First-principles data

We ran DFT-PBE on WIn5AlO12 [P1] and found that its mean Al–neighbor distance (6 nearest neighbors) is 2.072 Å.